Bi3SbAs2 (P3m1) was studied in a learned potential, on a structure that the potential relaxed and DFT didn't, where its volume by a learned potential, on a structure that it relaxed and DFT didn't equals 29.38 Å³ per atom, its formation energy by a learned potential, on a structure that it relaxed and DFT didn't equals 0.036 eV per atom and its energy above rivals by a learned potential, on a structure that it relaxed and DFT didn't equals 40 meV per atom. Within a learned potential, on a structure that the potential relaxed and DFT didn't, Sc4OsI5 (C2/m) is found to have a volume by a learned potential, on a structure that it relaxed and DFT didn't of 29.44 Å³ per atom, a formation energy by a learned potential, on a structure that it relaxed and DFT didn't of -1.001 eV per atom and an energy above rivals by a learned potential, on a structure that it relaxed and DFT didn't of 111 meV per atom. Within a learned potential, on a structure that the potential relaxed and DFT didn't, Hf6Te3S (P4mm) is found to have a volume by a learned potential, on a structure that it relaxed and DFT didn't of 22.81 Å³ per atom, a formation energy by a learned potential, on a structure that it relaxed and DFT didn't of -0.863 eV per atom and an energy above rivals by a learned potential, on a structure that it relaxed and DFT didn't of 50 meV per atom. HfAsTe (P4/nmm) was studied in a learned potential, on a structure that the potential relaxed and DFT didn't, where its volume by a learned potential, on a structure that it relaxed and DFT didn't equals 22.65 Å³ per atom, its formation energy by a learned potential, on a structure that it relaxed and DFT didn't equals -0.874 eV per atom and its energy above rivals by a learned potential, on a structure that it relaxed and DFT didn't equals 101 meV per atom. Within a learned potential, on a structure that the potential relaxed and DFT didn't, Mg2InN (P63/mmc) is found to have a volume by a learned potential, on a structure that it relaxed and DFT didn't of 16.81 Å³ per atom, a formation energy by a learned potential, on a structure that it relaxed and DFT didn't of -0.536 eV per atom and an energy above rivals by a learned potential, on a structure that it relaxed and DFT didn't of 58 meV per atom. WCu3 (P4/nmm) was studied in a learned potential, on a structure that the potential relaxed and DFT didn't, where its volume by a learned potential, on a structure that it relaxed and DFT didn't equals 12.75 Å³ per atom, its formation energy by a learned potential, on a structure that it relaxed and DFT didn't equals 0.162 eV per atom and its energy above rivals by a learned potential, on a structure that it relaxed and DFT didn't equals 162 meV per atom. Within a learned potential, on a structure that the potential relaxed and DFT didn't, Ti2NbGaH (P42/mmc) is found to have a volume by a learned potential, on a structure that it relaxed and DFT didn't of 13.73 Å³ per atom, a formation energy by a learned potential, on a structure that it relaxed and DFT didn't of -0.343 eV per atom and an energy above rivals by a learned potential, on a structure that it relaxed and DFT didn't of 63 meV per atom. La2PtB5 (P4/mbm) was studied in a learned potential, on a structure that the potential relaxed and DFT didn't, where its volume by a learned potential, on a structure that it relaxed and DFT didn't equals 13.78 Å³ per atom, its formation energy by a learned potential, on a structure that it relaxed and DFT didn't equals -0.475 eV per atom and its energy above rivals by a learned potential, on a structure that it relaxed and DFT didn't equals 251 meV per atom. Within a learned potential, on a structure that the potential relaxed and DFT didn't, Bi2O3F (Cc) is found to have a volume by a learned potential, on a structure that it relaxed and DFT didn't of 14.59 Å³ per atom, a formation energy by a learned potential, on a structure that it relaxed and DFT didn't of -1.248 eV per atom and an energy above rivals by a learned potential, on a structure that it relaxed and DFT didn't of 157 meV per atom. Within a learned potential, on a structure that the potential relaxed and DFT didn't, ErHg2In (Fm-3m) is found to have a volume by a learned potential, on a structure that it relaxed and DFT didn't of 22.51 Å³ per atom, a formation energy by a learned potential, on a structure that it relaxed and DFT didn't of -0.434 eV per atom and an energy above rivals by a learned potential, on a structure that it relaxed and DFT didn't of 49 meV per atom. Tl2PtSiS4 (I4/mcm) was studied in a learned potential, on a structure that the potential relaxed and DFT didn't, where its volume by a learned potential, on a structure that it relaxed and DFT didn't equals 22.62 Å³ per atom, its formation energy by a learned potential, on a structure that it relaxed and DFT didn't equals -0.565 eV per atom and its energy above rivals by a learned potential, on a structure that it relaxed and DFT didn't equals 24 meV per atom. TiNb2Zn (F-43m) was studied in a learned potential, on a structure that the potential relaxed and DFT didn't, where its volume by a learned potential, on a structure that it relaxed and DFT didn't equals 16.71 Å³ per atom, its formation energy by a learned potential, on a structure that it relaxed and DFT didn't equals 0.024 eV per atom and its energy above rivals by a learned potential, on a structure that it relaxed and DFT didn't equals 123 meV per atom.